Computed values

With r²SCAN, we obtain for Sn<sub>2</sub>Si<sub>5</sub>C (I-4) ((001) biaxial strain, ε = +3.6%) a cell length a of 5.680 Å, a cell length c of 10.21 Å, a mass per unit volume of 3.930 g/cm3, an average nearest-neighbor distance ⟨d<sub>NN</sub>⟩ of 2.185 Å, a d<sub>min</sub>(Si–first shell) of 1.961 Å and a maximum first-shell bond length around silicon of 2.382 Å.
With r²SCAN, we obtain for Ba<sub>2</sub>Li<sub>6</sub>In (P-3m1) a cell length a of 6.457 Å, a cell length c of 7.318 Å, a mass per unit volume of 2.709 g/cm3 and a maximum first-shell bond length around lithium of 3.918 Å.